{"formula": "Ba2GaSn6", "sg": "Fm-3m", "xc": "r²SCAN", "mean Bader basin volume V_Bader of Ba [Å^3]": 29.0, "mean Bader basin volume V_Bader of Ga [Å^3]": 21.9, "mean Bader basin volume V_Bader of Sn [Å^3]": 33.5}
{"formula": "Ba2CrS4", "sg": "Pnma", "xc": "r2SCAN+rVV10 shifted to the HSE06 gap", "refractive index n (λ → ∞)": 2.51, "electronic contribution to the dielectric constant": 6.28, "real refractive index (589 nm)": 2.65, "static electronic birefringence": 0.134, "birefringence Δn at 589 nm": 0.550, "direct absorption edge (α = 1 μm⁻¹) [eV]": 1.75}